Simulation summary

## Ca<sub>3</sub>Zn<sub>2</sub>Ge<sub>4</sub> in C2/m
PET-OMAD-S (machine-learned potential) results
remark: without LO-TO splitting
highest optical phonon frequency at Γ: 238 cm-1